Br3EuK (R-3) by r2SCAN+rVV10 => magnetization M 1.40 μ_B/atom
Al4La5Mg4 (I4/m) by r²SCAN => magnetization M 0.18 μ_B/atom
Co3ZnZr3 (Cmcm) by r²SCAN => magnetization M 0.00 μ_B/atom
CrF6In (R-3) by r2SCAN+U => magnetization M 0.38 μ_B/atom
CoGe3La3 (C2/m) by r²SCAN => magnetization M 0.00 μ_B/atom
AuNi6Y12 (Im-3) by r²SCAN => magnetization M 0.16 μ_B/atom
Ag3La4Sc (Pmmm) by r²SCAN => magnetization M 0.04 μ_B/atom
Rb2MoBr5Cl (Fmm2) by r2SCAN+U+rVV10 => magnetization M 0.00 μ_B/atom
Cl6KPuSc (P-31c) by r2SCAN+rVV10 => magnetization M 0.67 μ_B/atom
FeRh4Sc3 (P4/mmm) by r²SCAN => magnetization M 0.00 μ_B/atom
CuO6Ta2 (P-1) by r2SCAN+U => magnetization M 0.00 μ_B/atom
Cu3LaO12Pd4 (Im-3) by r²SCAN => magnetization M 0.17 μ_B/atom
Tl3CdNp2O9 (P-3m1) by r²SCAN => magnetization M 0.07 μ_B/atom
NNiSr (Pnma) by r²SCAN => magnetization M 0.11 μ_B/atom
SScY (P3m1) by r²SCAN => magnetization M 0.00 μ_B/atom
Cr2O14P4Sr (P-1) by r2SCAN+U => magnetization M 0.29 μ_B/atom